First-principles data

At the r2SCAN+D3(BJ) level, the (001) surface of SrSnF6 in Fm-3m (8.7 Å film) shows a surface energy γ of 0.34 J m-2.